| Crystal | Space group | Functional | Result |
|---|---|---|---|
| Cu2AsSeS2 | Cmc21 | r²SCAN | imaginary part of the dielectric constant due to interband transitions at 0.5 eV 13; imaginary part of the dielectric constant due to interband transitions at 0.75 eV 10; imaginary part of the dielectric constant due to interband transitions at 1 eV 8.5; imaginary part of the dielectric constant due to interband transitions at 1.25 eV 6.4; imaginary part of the dielectric constant due to interband transitions at 1.5 eV 4.5; imaginary part of the dielectric constant due to interband transitions at 2 eV 2.5 |
| Th2CP | R-3m | r²SCAN | imaginary part of the dielectric constant due to interband transitions at 3 eV 8.3; imaginary part of the dielectric constant due to interband transitions at 5 eV 8.2 |
| Sc6PtAl5 | Cmmm | r²SCAN | imaginary part of the dielectric constant due to interband transitions at 3 eV 13; imaginary part of the dielectric constant due to interband transitions at 5 eV 7.8 |
| Ti5Ta5Mo2 | C2/m | r²SCAN | imaginary part of the dielectric constant due to interband transitions at 3 eV 18; imaginary part of the dielectric constant due to interband transitions at 5 eV 14 |
| Co2RuInC | P4/mmm | r²SCAN | imaginary part of the dielectric constant due to interband transitions at 3 eV 11; imaginary part of the dielectric constant due to interband transitions at 5 eV 13 |
| ThB12 | Fm-3m | r²SCAN | imaginary part of the dielectric constant due to interband transitions at 3 eV 8.0; imaginary part of the dielectric constant due to interband transitions at 5 eV 5.9 |
| Ho2AlSi2 | Immm | r²SCAN | imaginary part of the dielectric constant due to interband transitions at 0.5 eV 23; imaginary part of the dielectric constant due to interband transitions at 0.75 eV 18; imaginary part of the dielectric constant due to interband transitions at 1 eV 16; imaginary part of the dielectric constant due to interband transitions at 1.25 eV 17; imaginary part of the dielectric constant due to interband transitions at 1.5 eV 22; imaginary part of the dielectric constant due to interband transitions at 2 eV 19 |
| LiY3Rh2 | P-3m1 | r²SCAN | imaginary part of the dielectric constant due to interband transitions at 0.5 eV 47; imaginary part of the dielectric constant due to interband transitions at 0.75 eV 46; imaginary part of the dielectric constant due to interband transitions at 1 eV 33; imaginary part of the dielectric constant due to interband transitions at 1.25 eV 21; imaginary part of the dielectric constant due to interband transitions at 1.5 eV 17; imaginary part of the dielectric constant due to interband transitions at 2 eV 13 |
| La2MgAu3Ga4 | P-4m2 | r²SCAN | imaginary part of the dielectric constant due to interband transitions at 3 eV 11; imaginary part of the dielectric constant due to interband transitions at 5 eV 7.4 |
| ZrNi2Pt | I-4m2 | r²SCAN | imaginary part of the dielectric constant due to interband transitions at 3 eV 16; imaginary part of the dielectric constant due to interband transitions at 5 eV 10 |
| Sr2MgRh4Ga3 | P-4m2 | r²SCAN | imaginary part of the dielectric constant due to interband transitions at 3 eV 11; imaginary part of the dielectric constant due to interband transitions at 5 eV 3.6 |
| CaAg3Al3 | P21/m | r²SCAN | imaginary part of the dielectric constant due to interband transitions at 0.5 eV 83; imaginary part of the dielectric constant due to interband transitions at 0.75 eV 38; imaginary part of the dielectric constant due to interband transitions at 1 eV 25; imaginary part of the dielectric constant due to interband transitions at 1.25 eV 20; imaginary part of the dielectric constant due to interband transitions at 1.5 eV 23; imaginary part of the dielectric constant due to interband transitions at 2 eV 28 |
| Mg3AuZn8 | R3m | r²SCAN | imaginary part of the dielectric constant due to interband transitions at 0.5 eV 101; imaginary part of the dielectric constant due to interband transitions at 0.75 eV 63; imaginary part of the dielectric constant due to interband transitions at 1 eV 73; imaginary part of the dielectric constant due to interband transitions at 1.25 eV 50; imaginary part of the dielectric constant due to interband transitions at 1.5 eV 53; imaginary part of the dielectric constant due to interband transitions at 2 eV 39 |
| BaPt2Sn2 | C2/m | r²SCAN | imaginary part of the dielectric constant due to interband transitions at 0.5 eV 38; imaginary part of the dielectric constant due to interband transitions at 0.75 eV 37; imaginary part of the dielectric constant due to interband transitions at 1 eV 25; imaginary part of the dielectric constant due to interband transitions at 1.25 eV 27; imaginary part of the dielectric constant due to interband transitions at 1.5 eV 22; imaginary part of the dielectric constant due to interband transitions at 2 eV 14 |
| CrRh2Ir5 | I4/mmm | r²SCAN | imaginary part of the dielectric constant due to interband transitions at 0.5 eV 129; imaginary part of the dielectric constant due to interband transitions at 0.75 eV 93; imaginary part of the dielectric constant due to interband transitions at 1 eV 66; imaginary part of the dielectric constant due to interband transitions at 1.25 eV 53; imaginary part of the dielectric constant due to interband transitions at 1.5 eV 48; imaginary part of the dielectric constant due to interband transitions at 2 eV 40 |
| YRhIn4Ga | P4/mmm | r²SCAN | imaginary part of the dielectric constant due to interband transitions at 0.5 eV 42; imaginary part of the dielectric constant due to interband transitions at 0.75 eV 36; imaginary part of the dielectric constant due to interband transitions at 1 eV 31; imaginary part of the dielectric constant due to interband transitions at 1.25 eV 28; imaginary part of the dielectric constant due to interband transitions at 1.5 eV 30; imaginary part of the dielectric constant due to interband transitions at 2 eV 25 |
| Ni9PdAl2 | P4/mmm | r²SCAN | imaginary part of the dielectric constant due to interband transitions at 0.5 eV 96; imaginary part of the dielectric constant due to interband transitions at 0.75 eV 71; imaginary part of the dielectric constant due to interband transitions at 1 eV 56; imaginary part of the dielectric constant due to interband transitions at 1.25 eV 37; imaginary part of the dielectric constant due to interband transitions at 1.5 eV 28; imaginary part of the dielectric constant due to interband transitions at 2 eV 21 |
| Ni6SbTe2 | I4mm | r²SCAN | imaginary part of the dielectric constant due to interband transitions at 3 eV 8.2; imaginary part of the dielectric constant due to interband transitions at 5 eV 7.9 |
| Ba2Pt2In | C2/c | r²SCAN | imaginary part of the dielectric constant due to interband transitions at 0.5 eV 58; imaginary part of the dielectric constant due to interband transitions at 0.75 eV 42; imaginary part of the dielectric constant due to interband transitions at 1 eV 30; imaginary part of the dielectric constant due to interband transitions at 1.25 eV 24; imaginary part of the dielectric constant due to interband transitions at 1.5 eV 22; imaginary part of the dielectric constant due to interband transitions at 2 eV 17 |
| ScNi3 | P63/mmc | r²SCAN | imaginary part of the dielectric constant due to interband transitions at 0.5 eV 38; imaginary part of the dielectric constant due to interband transitions at 0.75 eV 40; imaginary part of the dielectric constant due to interband transitions at 1 eV 33; imaginary part of the dielectric constant due to interband transitions at 1.25 eV 39; imaginary part of the dielectric constant due to interband transitions at 1.5 eV 39; imaginary part of the dielectric constant due to interband transitions at 2 eV 30 |
| Sc5P4Se | I4/m | r²SCAN | imaginary part of the dielectric constant due to interband transitions at 3 eV 11; imaginary part of the dielectric constant due to interband transitions at 5 eV 9.5 |
| LaAu2Al4Si | P4/nmm | r²SCAN | imaginary part of the dielectric constant due to interband transitions at 0.5 eV 49; imaginary part of the dielectric constant due to interband transitions at 0.75 eV 38; imaginary part of the dielectric constant due to interband transitions at 1 eV 29; imaginary part of the dielectric constant due to interband transitions at 1.25 eV 24; imaginary part of the dielectric constant due to interband transitions at 1.5 eV 18; imaginary part of the dielectric constant due to interband transitions at 2 eV 19 |
| Pt8Si | I4/mmm | r²SCAN | imaginary part of the dielectric constant due to interband transitions at 3 eV 15; imaginary part of the dielectric constant due to interband transitions at 5 eV 6.1 |
| Ba2NiPaO6 | Fm-3m | r2SCAN+U | imaginary part of the dielectric constant due to interband transitions at 3 eV 0.40; imaginary part of the dielectric constant due to interband transitions at 5 eV 3.9 |
| BaNiS2 | P4/nmm | r²SCAN | imaginary part of the dielectric constant due to interband transitions at 3 eV 3.2; imaginary part of the dielectric constant due to interband transitions at 5 eV 6.3 |
| La3Ru2Ga3 | C2/m | r²SCAN | imaginary part of the dielectric constant due to interband transitions at 0.5 eV 65; imaginary part of the dielectric constant due to interband transitions at 0.75 eV 49; imaginary part of the dielectric constant due to interband transitions at 1 eV 39; imaginary part of the dielectric constant due to interband transitions at 1.25 eV 30; imaginary part of the dielectric constant due to interband transitions at 1.5 eV 24; imaginary part of the dielectric constant due to interband transitions at 2 eV 22 |
| Y4In3Ga | P4/mmm | r²SCAN | imaginary part of the dielectric constant due to interband transitions at 3 eV 12; imaginary part of the dielectric constant due to interband transitions at 5 eV 5.6 |
| MgIrAl2 | Cmcm | r²SCAN | imaginary part of the dielectric constant due to interband transitions at 0.5 eV 59; imaginary part of the dielectric constant due to interband transitions at 0.75 eV 34; imaginary part of the dielectric constant due to interband transitions at 1 eV 27; imaginary part of the dielectric constant due to interband transitions at 1.25 eV 27; imaginary part of the dielectric constant due to interband transitions at 1.5 eV 22; imaginary part of the dielectric constant due to interband transitions at 2 eV 14 |
| Ca3Zn4Si4 | Immm | r²SCAN | imaginary part of the dielectric constant due to interband transitions at 3 eV 26; imaginary part of the dielectric constant due to interband transitions at 5 eV 5.8 |
| La2ScSnC | P4/mmm | r²SCAN | imaginary part of the dielectric constant due to interband transitions at 3 eV 14; imaginary part of the dielectric constant due to interband transitions at 5 eV 8.7 |
| DyCuAl | P-62m | r²SCAN | imaginary part of the dielectric constant due to interband transitions at 0.5 eV 46; imaginary part of the dielectric constant due to interband transitions at 0.75 eV 37; imaginary part of the dielectric constant due to interband transitions at 1 eV 32; imaginary part of the dielectric constant due to interband transitions at 1.25 eV 25; imaginary part of the dielectric constant due to interband transitions at 1.5 eV 26; imaginary part of the dielectric constant due to interband transitions at 2 eV 18 |
| La2RuIrGe4 | Amm2 | r²SCAN | imaginary part of the dielectric constant due to interband transitions at 0.5 eV 52; imaginary part of the dielectric constant due to interband transitions at 0.75 eV 34; imaginary part of the dielectric constant due to interband transitions at 1 eV 28; imaginary part of the dielectric constant due to interband transitions at 1.25 eV 17; imaginary part of the dielectric constant due to interband transitions at 1.5 eV 18; imaginary part of the dielectric constant due to interband transitions at 2 eV 13 |